Computed values

| crystal | space group | system | method | remark | result |
|---|---|---|---|---|---|
| Cu2 In2 S1 Te3 | C2, no. 5 | - | SCAN | doubtful: it includes the strain energy of another functional's geometry | formation energy -0.4 eV/atom |
| B2 C2 Y1 | P4/mbm, no. 127 | - | SCAN | - | formation energy -0.6 eV/atom |
| CoBi intermetallic | P6₃/mmc, no. 194 | on the lattice of CoSb | DFT (LDA) | - | magnetic moment 0.0 μB/atom |
| RbAgGaF6 | C2 | - | hybrid DFT (HSE06) | without LO-TO splitting | highest zone-center phonon 543 cm-1 |
| Zn2SSe | I-42d | - | hybrid DFT (HSE06) | - | formation energy -0.9 eV/atom |
| Ti6AuTe2 | P-62m | - | DFT-PBEsol | - | bulk modulus 131 GPa |
| potassium thallium chloride K₂TlCl₃ | Immm, no. 71 | +1% biaxial strain in the (100) plane | DSH | - | computed band gap 6.6 eV |
| sodium cadmium iridium hydride NaCdIrH₆ | F-43m, no. 216 | on the lattice of NaMgIrH6 | DFT (r2SCAN) | - | computed band gap 3.9 eV |
| silver copper bromide AgCu₂Br₄ | I-4, no. 82 | - | OFR2 | - | formation energy -0.5 eV/atom |
| magnesium zirconium nitride MgZrN₂ | I4₁/amd, no. 141 | -2% biaxial strain in the (001) plane | AM05 | - | volume 11 Å³/atom |
| As2 Cd2 Ge2 P2 Pb1 Sn1 | P1, no. 1 | +1.6% biaxial strain in the (100) plane | MACE-MPA-0 (machine-learned potential) | without LO-TO splitting | highest zone-center phonon 282 cm-1 |
| lead cadmium sulfide Pb₄CdS₅ | I4, no. 79 | - | MACE-MPA-0 (machine-learned potential) | - | bulk modulus 40 GPa |